- hexagonal Zr<sub>3</sub>Ti<sub>3</sub>GaBiSb [P-6, no. 174]: rSCAN N(E) within ~0.4 eV of E<sub>F</sub> 0.495 states/eV per atom, mixing enthalpy with respect to P-62m Zr<sub>3</sub>Ti<sub>3</sub>GaSb<sub>2</sub> and P-62m Zr<sub>3</sub>Ti<sub>3</sub>GaBi<sub>2</sub> 1.275 meV atom⁻¹
- SrRu4Sb12 [Im-3], Bi substituting for Sb, 1 in 24: LDA N(E) within ~0.4 eV of E<sub>F</sub> 0.661 states/eV per atom
- tetragonal RuPt<sub>4</sub>Pd [P4/mmm, no. 123]: N12 N(E) within ~0.4 eV of E<sub>F</sub> 1.350 states/eV per atom
- La2Au4GaGe3 [C222], Sn substituting for Ge (4-fold site), 1 in 9: r2SCAN+SOC N(E) within ~0.4 eV of E<sub>F</sub> 0.341 states/eV per atom
- trigonal HfZr<sub>3</sub>N<sub>2</sub> [P-3m1, no. 164], neutral Zr-on-Hf antisite, supercell of 36 atoms: rMS-RPBEl N(E) within ~0.4 eV of E<sub>F</sub> 0.723 states/eV per atom
- cubic NiSb<sub>2</sub> (nickel diantimonide) [Pa-3, no. 205], neutral B at an interstitial site, supercell of 24 atoms: PBEsol N(E) within ~0.4 eV of E<sub>F</sub> 0.384 states/eV per atom
- tetragonal Na<sub>5</sub>CuN<sub>2</sub> [I4/mmm, no. 139]: r²SCAN N(E) within ~0.4 eV of E<sub>F</sub> 0.446 states/eV per atom
- monoclinic Ta<sub>2</sub>Nb<sub>2</sub>CN<sub>3</sub> [Cm, no. 8]: PBEsol N(E) within ~0.4 eV of E<sub>F</sub> 0.307 states/eV per atom
- La3Pt2NiIn3 [P31m], neutral Ni-on-Pt antisite, 27-atom cell: PBEsol N(E) within ~0.4 eV of E<sub>F</sub> 0.680 states/eV per atom
- hexagonal NbIrZn [P-62m, no. 189], substitutional Ga on the Zn site, site fraction 1/9: HSE12s (remark: doubtful: the cell isn't fully relaxed) N(E) within ~0.4 eV of E<sub>F</sub> 0.538 states/eV per atom
- Nb4CoNi7 [P-3m1]: PBEsol N(E) within ~0.4 eV of E<sub>F</sub> 1.387 states/eV per atom, mixing enthalpy with respect to P63/mmc NbCo<sub>2</sub> and P63/mmc NbNi<sub>2</sub> 9.205 meV atom⁻¹
- orthorhombic VCu<sub>5</sub>Al<sub>2</sub> [Pmmm, no. 47]: r²SCAN N(E) within ~0.4 eV of E<sub>F</sub> 0.284 states/eV per atom, largest atomic spin magnetic moment 1.982 Bohr magnetons
- orthorhombic Ti<sub>3</sub>GeN [Cmcm, no. 63]: HISS N(E) within ~0.4 eV of E<sub>F</sub> 0.385 states/eV per atom
- rhombohedral V<sub>7</sub>Al [R-3m, no. 166], substitutional Tl on the Al site, site fraction 1/4: vdW-DF3-opt1 N(E) within ~0.4 eV of E<sub>F</sub> 1.288 states/eV per atom
- monoclinic Y<sub>2</sub>Nb<sub>16</sub>C<sub>9</sub> [C2/m, no. 12], pair in the close arrangement: r²SCAN N(E) within ~0.4 eV of E<sub>F</sub> 0.509 states/eV per atom, energy change ΔE on forming the pair from isolated defects -0.122 eV
- rhombohedral Pt<sub>2</sub>BiSe<sub>3</sub> [R-3m, no. 166], substitutional Pb on the Bi site, site fraction 1/4: r2SCAN+D3(BJ) N(E) within ~0.4 eV of E<sub>F</sub> 0.407 states/eV per atom
- MgYCoCu3 [R3m]: r²SCAN N(E) within ~0.4 eV of E<sub>F</sub> 0.631 states/eV per atom, mixing enthalpy with respect to F-43m MgYCu<sub>4</sub> and F-43m MgYCo<sub>4</sub> 81.13 meV atom⁻¹
- Zr4C2O [P-1]: PBEsol N(E) within ~0.4 eV of E<sub>F</sub> 0.337 states/eV per atom
- hexagonal Sc<sub>2</sub>Ni<sub>12</sub>P<sub>7</sub> [P-6, no. 174], neutral P-on-Sc antisite (15-fold site), supercell of 42 atoms: HSE06 N(E) within ~0.4 eV of E<sub>F</sub> 0.343 states/eV per atom
- rhombohedral Sc<sub>4</sub>AgZn<sub>2</sub>In [R-3m, no. 166], substitutional Hg on the Zn site, site fraction 1/8: r²SCAN N(E) within ~0.4 eV of E<sub>F</sub> 0.756 states/eV per atom
- orthorhombic FeAl (iron monoaluminide) [Imma, no. 74], neutral Fe-on-Al antisite, supercell of 36 atoms: PBEsol N(E) within ~0.4 eV of E<sub>F</sub> 0.825 states/eV per atom, degree of spin polarisation around E<sub>F</sub> -22.90 %, net spin magnetic moment per cell 32.77 Bohr magnetons, largest atomic spin magnetic moment 2.316 Bohr magnetons
- orthorhombic LiCd<sub>3</sub>Ti<sub>4</sub>Al<sub>4</sub>Ga<sub>4</sub> [Fmm2, no. 42]: r²SCAN N(E) within ~0.4 eV of E<sub>F</sub> 0.346 states/eV per atom, mixing enthalpy with respect to Pmm2 CdTiAlGa and Pmm2 LiTiAlGa 2.868 meV atom⁻¹
- orthorhombic Nb<sub>12</sub>Al<sub>3</sub>Sn [Pmmm, no. 47], neutral vacancy on the Nb sublattice (site 2 of 5), supercell of 32 atoms: optPBE-vdW N(E) within ~0.4 eV of E<sub>F</sub> 1.128 states/eV per atom
- tetragonal MgScZr<sub>2</sub>C [P4/mmm, no. 123], substitutional Mn on the Mg site, site fraction 1/8: PBEsol N(E) within ~0.4 eV of E<sub>F</sub> 0.774 states/eV per atom, degree of spin polarisation around E<sub>F</sub> -3.74 %, net spin magnetic moment per cell 3.645 Bohr magnetons, largest atomic spin magnetic moment 3.823 Bohr magnetons
- alpha-copper(II) orthovanadate [P-1, no. 2], substitutional Co on the vanadium site, site fraction 1/4: PBEsol N(E) within ~0.4 eV of E<sub>F</sub> 0.402 states/eV per atom, largest atomic spin magnetic moment 0.938 Bohr magnetons
- tetragonal TaWMo<sub>14</sub> [P4/mmm, no. 123], substitutional Nb on the Mo site (site 3 of 5), site fraction 1/28: PBEsol N(E) within ~0.4 eV of E<sub>F</sub> 0.558 states/eV per atom
- Ba<sub>2</sub>FeWO<sub>6</sub> double perovskite [Fm-3m, no. 225], substitutional Au on the Fe site, site fraction 1/4: WC N(E) within ~0.4 eV of E<sub>F</sub> 0.280 states/eV per atom, net spin magnetic moment per cell 12.63 Bohr magnetons, largest atomic spin magnetic moment 3.765 Bohr magnetons
- tetragonal Rh<sub>2</sub>ZnIn<sub>5</sub> [P4<sub>2</sub>/m, no. 84], neutral C at an interstitial site, supercell of 32 atoms: BEEF-vdW N(E) within ~0.4 eV of E<sub>F</sub> 0.302 states/eV per atom
- hexagonal Ti<sub>2</sub>MoAlC<sub>2</sub> [P6<sub>3</sub>mc, no. 186]: r²SCAN N(E) within ~0.4 eV of E<sub>F</sub> 0.339 states/eV per atom
- cubic ScVFe<sub>4</sub> [F-43m, no. 216]: PBEsol (remark: doubtful) N(E) within ~0.4 eV of E<sub>F</sub> 1.177 states/eV per atom, degree of spin polarisation around E<sub>F</sub> -17.48 %, largest atomic spin magnetic moment 1.671 Bohr magnetons
- orthorhombic LaRu<sub>2</sub>Sb<sub>2</sub> [Cmme, no. 67], substitutional Pt on the Ru site (5-fold site), site fraction 1/12: vdW-DF-cx N(E) within ~0.4 eV of E<sub>F</sub> 0.616 states/eV per atom
- CaYB2O6 [R-3]: LDA N(E) within ~0.4 eV of E<sub>F</sub> 0.523 states/eV per atom